Calculated properties

amorphous InGaZnO4, O atom (bonded to 3 In at 2.07 to 2.18 Å), defect-free, quenched sample 2 by r2SCAN with semicore states (remark: such values missed their lab check; a learned potential made the glass) => quadrupole coupling C_Q of ¹⁷O 6.20 MHz